Simulation summary

rVV10 gives a niobium atom occupying a tungsten lattice site (site 3 of 3) in ordered W0.75Mo0.25S0.5Te1.5 (Pmm2, no. 25) (substitution level 1/6) a substitution energy of -1.01 eV.
r²SCAN predicts that Sc substituting for Ca (site 3 of 3) in Ca5Ga2N4 (P21/c) (1 in 20) (remark: doubtful: the moment doesn't fit the electron count, so bands are partly filled on this k-mesh) has a net spin moment of the cell of 2.688 μB and a largest spin moment on one atom of 0.054 μB.
PBEsol predicts that a film with its surfaces parallel to the (0001) planes of MnCr2 (~12 Å slab cut parallel to the {111} planes of the cubic parent structure) has a lattice constant a of 3.935 Å, a mean distance to the nearest neighbour of 2.311 Å and a height between the outermost atoms of 10.89 Å.
EAM (force field) predicts that the (11-20) face of Ti5Mg (P-6m2, no. 187) (8.8 Å thin film) has a surface energy of 1.31 J/m².
r²SCAN gives an iron atom occupying an iridium lattice site (site 2 of 2) in Al16Ir7Ti6 (Fm-3m, no. 225) (substitution level 1/7) a density of states within about 0.4 eV of the Fermi level of 0.507 states/eV per atom, a spin polarisation near the Fermi level of -17.14 %, a net spin moment of the cell of 2.689 μB and a largest spin moment on one atom of 1.856 μB.
r²SCAN gives a lead atom occupying a silicon lattice site in Hf5Si3 (P63/mcm, no. 193) (substitution level 1/12) a substitution energy of 2.20 eV.
optB88-vdW gives the (010) surface of Cs2Tl3Cl5 (C2/m) (4.6 Å film) (remark: doubtful: it includes the strain energy of another functional's geometry) a surface energy of 0.22 J/m².
PBEsol predicts that the (11-20) surface of ThCu2P2 (P-3m1) (4.0 Å film) has an electron affinity of 3.00 eV.